crystal; space group; case; theory; remark; result
elemental silicon-I; -; complex of substitutional Au and substitutional N, net spin moment: 1 μB for charge +1, 2 μB for charge 0; HISS + one-dimensional multiphonon theory with HSE06 coupling; "the spin is unsure; from an extrapolated curve; such values missed their lab check badly, and real capture can be far faster"; direct multiphonon hole capture cross-section at room temperature, charge state 0 8.5e-15 cm²
hafnium zirconate; Pc; interstitial N atom, net spin moment: 0 μB for charge +1, 1 μB for charge 0; DD-r2SCAN + one-dimensional multiphonon theory with HSE06 coupling; "a lower electronic state was found; one vibration describes it poorly; the host also self-traps holes; such values missed their lab check badly, and real capture can be far faster"; direct multiphonon hole capture cross-section at room temperature, charge state 0 6.2e-18 cm²
magnesium monoxide; Fm-3m; O vacancy, net spin moment: 0 μB for charge +2, 1 μB for charge +1; r2SCAN + one-dimensional multiphonon theory with HSE06 coupling; "other routes probably dominate; such values missed their lab check badly, and real capture can be far faster"; "direct multiphonon-emission cross section for conduction-band electron capture at room temperature, q = +2 3.1e-23 cm²; direct multiphonon hole capture cross-section at room temperature, charge state +1 5.4e-22 cm²"
beta-gallium sesquioxide; C2/m; complex of a substitutional Al impurity at the Ga site and an O vacancy, Ga site with 6 O neighbours at a mean 2.00 Å and O site with 3 Ga neighbours at a mean 1.87 Å, magnetic moment 1 μ_B at q = +1 and 0 μ_B at q = 0, metastable configuration at q = +1; HSE06 + one-dimensional multiphonon theory; "one charge is never the lowest (negative U); the pair isn't bound at some charges; such values missed their lab check badly, and real capture can be far faster"; "direct multiphonon-emission cross section for conduction-band electron capture at room temperature, q = +1 5.3e-14 cm²; direct multiphonon-emission cross section for conduction-band electron capture at 150 K, q = +1 3.6e-14 cm²; electron capture coefficient C_n at room temperature by direct multiphonon capture, initial charge state +1 1.2e-06 cm³/s; apparent activation energy for thermally activated electron capture, from σ_n(T) near 300 K, capture at charge +1 0.02 eV"
monoclinic zirconium(IV) oxide; -; substitutional Pt impurity at the Zr site, total magnetization (μB): 1 for q = -1, 0 for q = -2, metastable minimum for q = -1; DD-r2SCAN + one-dimensional multiphonon theory with HSE06 coupling; "one charge is never the lowest (negative U); the host also self-traps holes; from an extrapolated curve; other routes probably dominate; such values missed their lab check badly, and real capture can be far faster"; direct multiphonon hole capture cross-section at room temperature, charge state -2 4.9e-22 cm²
anatase titanium(IV) oxide; -; substitutional Fe impurity at the Ti site, net spin moment: 4 μB for charge 0, 5 μB for charge -1; HISS + one-dimensional multiphonon theory with HSE06 coupling; "the host also self-traps holes; from an extrapolated curve; other routes probably dominate; such values missed their lab check badly, and real capture can be far faster"; direct multiphonon hole capture cross-section at room temperature, charge state -1 5.7e-17 cm²
rutile SnO2; P42/mnm; Sc on Sn's site, net spin 1 μB at charge 0 and 0 μB at charge -1; DD-r2SCAN + one-dimensional multiphonon theory with HSE06 coupling; "other routes probably dominate; such values missed their lab check badly, and real capture can be far faster"; direct multiphonon-emission cross section for conduction-band electron capture at room temperature, q = 0 5.6e-24 cm²
zincblende gallium monoarsenide; -; substitutional Pd impurity at the Ga site, net spin moment: 2 μB for charge +1, 3 μB for charge 0; r2SCAN + one-dimensional multiphonon theory with HSE06 coupling; "the spin is unsure; from an extrapolated curve; such values missed their lab check badly, and real capture can be far faster"; direct multiphonon hole capture cross-section at room temperature, charge state 0 3.7e-14 cm²
4H-carborundum; P6_3mc; complex of a substitutional P impurity at the Si site and a Si vacancy, hexagonal and quasi-cubic Si sites, net spin 2 μB at charge +1 and 3 μB at charge 0, metastable configuration at charge +1; HSE06 + one-dimensional multiphonon theory; "the same atoms are lower as another defect; may be a broken-symmetry spin state; the spin is unsure; such values missed their lab check badly, and real capture can be far faster"; "direct multiphonon hole capture cross-section at room temperature, charge state 0 5.5e-17 cm²; direct multiphonon hole capture cross-section at 150 K, charge state 0 5.6e-17 cm²; direct multiphonon hole capture cross-section at 450 K, charge state 0 6.8e-17 cm²; hole capture coefficient C_p at room temperature by direct multiphonon capture, initial charge state 0 5e-10 cm³/s; activation energy of the hole capture cross section near 300 K for charge state 0 0.01 eV"
α-gallium mononitride; -; complex of a substitutional B impurity at the Ga site and a substitutional Li impurity at the Ga site, total magnetization (μB): 1 for q = +1, 0 for q = 0, metastable minimum for q = 0; HSE06 + one-dimensional multiphonon theory; "the same atoms are lower as another defect; other routes probably dominate; such values missed their lab check badly, and real capture can be far faster"; "direct multiphonon-emission cross section for conduction-band electron capture at room temperature, q = +1 3.4e-17 cm²; direct multiphonon-emission cross section for conduction-band electron capture at 150 K, q = +1 2.9e-17 cm²; direct multiphonon-emission cross section for conduction-band electron capture at 450 K, q = +1 4.3e-17 cm²; electron capture coefficient C_n at room temperature by direct multiphonon capture, initial charge state +1 8.9e-10 cm³/s; apparent activation energy for thermally activated electron capture, from σ_n(T) near 300 K, capture at charge +1 0.01 eV"
monoclinic hafnium(IV) oxide; -; complex of a substitutional C impurity at the O site and an O vacancy, at O sites with 4 Hf neighbors (average 2.20 Å) and 3 Hf neighbors (average 2.08 Å), spin moment 1 μB in the +3 charge state and 0 μB in the +2 charge state, with the +3 charge state in a metastable structure; HSE06 + one-dimensional multiphonon theory; "it has rearranged away from the named sites; one charge is never the lowest (negative U); the host also self-traps holes; the repulsion is overstated; such values missed their lab check badly, and real capture can be far faster"; "direct multiphonon hole capture cross-section at room temperature, charge state +2 6.5e-23 cm²; direct multiphonon hole capture cross-section at 450 K, charge state +2 1.2e-21 cm²; hole capture coefficient C_p at room temperature by direct multiphonon capture, initial charge state +2 4.3e-16 cm³/s; activation energy of the hole capture cross section near 300 K for charge state +2 0.19 eV"
cubic zinc monoselenide; -; substitutional Au impurity at the Zn site, net spin moment: 1 μB for charge 0, 0 μB for charge -1; DD-r2SCAN + one-dimensional multiphonon theory with HSE06 coupling; "from an extrapolated curve; other routes probably dominate; such values missed their lab check badly, and real capture can be far faster"; direct multiphonon hole capture cross-section at room temperature, charge state -1 9.6e-21 cm²
w-aluminium nitride; -; complex of a substitutional S impurity at the N site and an Al vacancy, total magnetization (μB): 2 for q = 0, 1 for q = -1, metastable minimum for q = -1; HSE06 + one-dimensional multiphonon theory; "the carrier changes its orbital on the way; from an extrapolated curve; other routes probably dominate; such values missed their lab check badly, and real capture can be far faster"; "direct multiphonon hole capture cross-section at room temperature, charge state -1 8.4e-19 cm²; direct multiphonon hole capture cross-section at 150 K, charge state -1 8.7e-19 cm²; direct multiphonon hole capture cross-section at 450 K, charge state -1 1.5e-18 cm²; hole capture coefficient C_p at room temperature by direct multiphonon capture, initial charge state -1 7.8e-12 cm³/s; activation energy of the hole capture cross section near 300 K for charge state -1 0.02 eV"
zincblende gallium monophosphide; -; substitutional Re impurity at the Ga site, net spin moment: 0 μB for charge 0, 1 μB for charge -1; r2SCAN + one-dimensional multiphonon theory with HSE06 coupling; "from an extrapolated curve; such values missed their lab check badly, and real capture can be far faster"; direct multiphonon-emission cross section for conduction-band electron capture at room temperature, q = 0 2.8e-15 cm²
zincblende aluminium arsenide; -; substitutional Ti impurity at the Al site, net spin moment: 0 μB for charge +1, 1 μB for charge 0; DD-r2SCAN + one-dimensional multiphonon theory with HSE06 coupling; "other routes probably dominate; such values missed their lab check badly, and real capture can be far faster"; direct multiphonon hole capture cross-section at room temperature, charge state 0 7.8e-24 cm²
zirconium(IV) silicate; I4_1/amd; Zr vacancy, net spin moment: 1 μB for charge -1, 0 μB for charge -2; HSE06 + one-dimensional multiphonon theory; "one charge is never the lowest (negative U); the carrier changes its orbital on the way; from an extrapolated curve; near or past the s-wave limit, so it only shows fast capture; such values missed their lab check badly, and real capture can be far faster"; "direct multiphonon hole capture cross-section at room temperature, charge state -2 1.9e-12 cm²; direct multiphonon hole capture cross-section at 150 K, charge state -2 3.7e-12 cm²; direct multiphonon hole capture cross-section at 450 K, charge state -2 1.3e-12 cm²; hole capture coefficient C_p at room temperature by direct multiphonon capture, initial charge state -2 1.1e-05 cm³/s; activation energy of the hole capture cross section near 300 K for charge state -2 -0.03 eV"
θ-aluminum(III) oxide; -; Al vacancy, 4-fold O-coordinated Al site, mean distance 1.77 Å, total magnetic moment 3 μB for q = 0 and 2 μB for q = -1; HISS + one-dimensional multiphonon theory with HSE06 coupling; "the spin is unsure; from an extrapolated curve; near or past the s-wave limit, so it only shows fast capture; such values missed their lab check badly, and real capture can be far faster"; direct multiphonon hole capture cross-section at room temperature, charge state -1 3.9e-13 cm²
alpha-quartz SiO2; P3221; Al on Si's site next to Ge on Si's site, net spin 2 μB at charge +1 and 1 μB at charge 0, in a metastable form at charge +1; DD-r2SCAN + one-dimensional multiphonon theory with HSE06 coupling; "the pair isn't bound at some charges; from an extrapolated curve; near or past the s-wave limit, so it only shows fast capture; such values missed their lab check badly, and real capture can be far faster"; direct multiphonon hole capture cross-section at room temperature, charge state 0 1.9e-14 cm²
2H-tungsten(IV) selenide; -; substitutional Re impurity at the W site, net spin moment: 0 μB for charge +1, 1 μB for charge 0; DD-r2SCAN + one-dimensional multiphonon theory with HSE06 coupling; "from an extrapolated curve; near or past the s-wave limit, so it only shows fast capture; such values missed their lab check badly, and real capture can be far faster"; direct multiphonon-emission cross section for conduction-band electron capture at room temperature, q = +1 3.8e-14 cm²
A-lanthanum sesquioxide; -; substitutional C impurity at the O site, total magnetization (μB): 1 for q = +5, 0 for q = +4, metastable minimum for q = +4; HISS + one-dimensional multiphonon theory with HSE06 coupling; "one charge is never the lowest (negative U); an unsure charge correction; other routes probably dominate; such values missed their lab check badly, and real capture can be far faster"; direct multiphonon-emission cross section for conduction-band electron capture at room temperature, q = +5 2.1e-17 cm²
sinoite (disilicon dinitride oxide); -; substitutional C impurity at the N site, net spin moment: 1 μB for charge 0, 0 μB for charge -1; r2SCAN + one-dimensional multiphonon theory with HSE06 coupling; "from an extrapolated curve; other routes probably dominate; such values missed their lab check badly, and real capture can be far faster"; direct multiphonon hole capture cross-section at room temperature, charge state -1 9.5e-16 cm²
zincblende cadmium(II) telluride; F-43m; Te interstitial, net spin moment: 1 μB for charge +1, 0 μB for charge 0; HISS + one-dimensional multiphonon theory with HSE06 coupling; "from an extrapolated curve; such values missed their lab check badly, and real capture can be far faster"; direct multiphonon hole capture cross-section at room temperature, charge state 0 6.6e-16 cm²
rhombohedral perovskite lanthanum aluminium oxide; -; La vacancy, net spin moment: 1 μB for charge -2, 0 μB for charge -3; HISS + one-dimensional multiphonon theory with HSE06 coupling; "from an extrapolated curve; near or past the s-wave limit, so it only shows fast capture; such values missed their lab check badly, and real capture can be far faster"; direct multiphonon hole capture cross-section at room temperature, charge state -3 7.8e-13 cm²
indium gallium zinc oxide; P2/m; complex of a substitutional Si impurity at the Ga site and an In vacancy, ordered-cation cell, In site, coordination number 6 (O), d_avg = 2.19 Å, M = 1 μB (q = -1), M = 0 μB (q = -2); DD-r2SCAN + one-dimensional multiphonon theory with HSE06 coupling; "from an extrapolated curve; such values missed their lab check badly, and real capture can be far faster"; direct multiphonon hole capture cross-section at room temperature, charge state -2 5.4e-15 cm²
bixbyite diindium trioxide; Ia-3; complex of an In vacancy and an O vacancy, 6-fold O-coordinated In site, mean distance 2.19 Å, total magnetic moment 2 μB for q = +3 and 1 μB for q = +2; DD-r2SCAN + one-dimensional multiphonon theory with HSE06 coupling; "the same atoms are lower as another defect; other routes probably dominate; such values missed their lab check badly, and real capture can be far faster"; direct multiphonon-emission cross section for conduction-band electron capture at room temperature, q = +3 6.5e-20 cm²
zincblende gallium(III) antimonide; F-43m; substitutional vanadium impurity at the Ga site, net spin moment: 2 μB for charge 0, 3 μB for charge -1; HISS + one-dimensional multiphonon theory with HSE06 coupling; "other routes probably dominate; such values missed their lab check badly, and real capture can be far faster"; direct multiphonon hole capture cross-section at room temperature, charge state -1 7.3e-16 cm²
zincblende SiGe; -; complex of an interstitial H atom and an interstitial O atom, ordered alloy, total magnetic moment 1 μB for q = 0 and 0 μB for q = -1; HSE06 + one-dimensional multiphonon theory; "one charge is never the lowest (negative U); the carrier changes its orbital on the way; such values missed their lab check badly, and real capture can be far faster"; "direct multiphonon-emission cross section for conduction-band electron capture at room temperature, q = 0 7.8e-15 cm²; direct multiphonon-emission cross section for conduction-band electron capture at 150 K, q = 0 7e-15 cm²; direct multiphonon-emission cross section for conduction-band electron capture at 450 K, q = 0 7.2e-15 cm²; electron capture coefficient C_n at room temperature by direct multiphonon capture, initial charge state 0 1.6e-07 cm³/s; apparent activation energy for thermally activated electron capture, from σ_n(T) near 300 K, capture at charge 0 0.00 eV"
wurtzite beryllium monoxide; -; interstitial H atom, total magnetization (μB): 0 for q = +1, 1 for q = 0, metastable minimum for q = 0; r2SCAN + one-dimensional multiphonon theory with HSE06 coupling; "one charge is never the lowest (negative U); other routes probably dominate; such values missed their lab check badly, and real capture can be far faster"; direct multiphonon hole capture cross-section at room temperature, charge state 0 4.4e-24 cm²
β-Si3N4; P63/m; vacancy of N next to interstitial H, on the N site with 3 Si neighbours at a mean 1.73 Å, net spin 1 μB at charge +1 and 0 μB at charge 0, in a metastable form at charge +1; HSE06 + one-dimensional multiphonon theory; "one charge is never the lowest (negative U); from an extrapolated curve; such values missed their lab check badly, and real capture can be far faster"; "direct multiphonon hole capture cross-section at room temperature, charge state 0 5.7e-17 cm²; direct multiphonon hole capture cross-section at 150 K, charge state 0 4.5e-17 cm²; direct multiphonon hole capture cross-section at 450 K, charge state 0 7.1e-17 cm²; hole capture coefficient C_p at room temperature by direct multiphonon capture, initial charge state 0 6.6e-10 cm³/s; activation energy of the hole capture cross section near 300 K for charge state 0 0.01 eV"